DFT results

the single-layer tool (HSE06, on r2SCAN+rVV10's structure) predicts that BiSiSe3 (No. 148) has a band gap of a free layer in HSE06 of 2.12 eV.
HSE06 hybrid DFT gives orthorhombic GeSe a band gap of a free layer in HSE06 of 1.53 eV.